When PdBi8Ge7Se20 in Cm is calculated with r2SCAN+rVV10, the cell volume per atom is 26 A^3/atom.

When Bi2Sr2O5 in Pnma is calculated with r²SCAN, the cell volume per atom is 19 A^3/atom.